Cu [Fm-3m], Ru-Cl pair (Ru on Cu's site and Cl on Cu's site), 108-site supercell by PBEsol on rescaled r²SCAN geometries (remark: the same calculation in r2SCAN missed its lab check on indium's pairs in Cu and Ag; the interaction reaches far, so further shells and periodic images may matter) → maximum binding energy among the configurations examined (attraction positive) 0.076 eV
gas-phase reaction Mo(PhMe)2 → Mo(PhMe) + PhMe by r²SCAN+rVV10//PBE0-D3(BJ) (remark: not checked against measurements) → ΔH$_{rxn}$ at 298 K 362.8 kJ mol⁻¹
bare Ru(0001) surface, reaction HfCp(NMe2)3 → Hf(C5H5)(NMe2)2* + NMe2* (HfCp(NMe2)3 = (cyclopentadienyl)tris(dimethylamido)hafnium) at a full inhibitor layer of ethanol (bound by EtOH → C2H5O* + ½ H2; 5.7 per nm²), 1.57 nm² supercell by r²SCAN+rVV10 (remark: not checked against measurements; an unconfirmed saddle; includes a rearrangement of the surface; the inhibitors move aside, over an unknown barrier) → E$_{TS}$ relative to the separated reactants 1.27 eV, E$_{a}$ from the adsorbed state 1.91 eV, E$_{TS}$(inhibited) − E$_{TS}$(uninhibited), each at its best site 3.75 eV
ligand redistribution Ga(CH$_{3}$)$_{3}$(g) + TiCl$_{4}$(g) → Ga(CH$_{3}$)$_{2}$Cl(g) + Ti(CH$_{3}$)Cl$_{3}$(g) by PBE0-D3(BJ)//ωB97X-D3(BJ) (remark: not checked against measurements) → heat of reaction ΔH at 298 K 4.2 kJ mol⁻¹
gaseous Ta(OMe)2⁻, triplet, anion of: dimethoxotantalum by ωB97X-D3(BJ) (remark: a ground state's spin is unsure) → q$_{Hirshfeld}$(Ta) -0.31 e, Hirshfeld charge per OMe ligand -0.35 e, unpaired spin population on tantalum from Hirshfeld analysis 2.01, spin population on each methoxido ligand from Hirshfeld analysis -0.01
cubic magnesium oxide [Fm$\bar{3}$m], primary knock-on oxygen atom, PKA coordinated by 6 Mg, 184-atom supercell, 0 K, recoil direction [-0.38 0.53 1], 33° from the direction to a bonded neighbor, impact parameter 1.1 Å with the Mg atom 1.8 Å ahead by r²SCAN molecular dynamics → greatest distance of the primary recoil atom from its original site for an initial kinetic energy of 35.7 eV 3.37 Å
cubic indium oxide, H$_{i}$-v$_{O}$, spin-polarized, total moment 1 μB at charge state +2 and 0 μB at charge state +1, not the lowest-energy structure but a metastable one at charge state +1 by r²SCAN (remark: one charge is never the lowest (negative U); the pair isn't bound at some charges; this method missed its lab check) → (2+/1+) thermodynamic transition level above the valence band edge 1.62 eV, (2+/1+) thermodynamic transition level below the conduction band edge 0.05 eV
gas-phase dissociation GaPhCl2 → GaCl2 + Ph by ωB97M-V//ωB97X-D3(BJ) (remark: not checked against measurements) → energy required to break the bond at T = 0 K 3.68 eV